NaNbTe2 (P63/mmc), (10-10) facet by r2SCAN+rVV10 => valence band maximum below the vacuum level 4.42 eV